{"formula": "Al2NP", "sg": "R3m, #160", "case": "(0001) in-plane biaxial strain of +1.5%, no out-of-plane cell relaxation", "xc": "PBE", "lowest optical phonon at the zone centre (negative if imaginary) [cm⁻¹]": 152.6}
{"formula": "LiMgP", "sg": "P4/nmm, #129", "xc": "BLYP", "lowest optical phonon at the zone centre (negative if imaginary) [cm⁻¹]": -110.8}
{"formula": "InBP2", "sg": "P-4m2, #115", "xc": "PBE", "lowest optical phonon at the zone centre (negative if imaginary) [cm⁻¹]": 115.2}
{"formula": "GeSn2N4", "sg": "I-42d, #122", "case": "under an applied pressure of 16 GPa", "xc": "PBE", "lowest optical phonon at the zone centre (negative if imaginary) [cm⁻¹]": 87.38}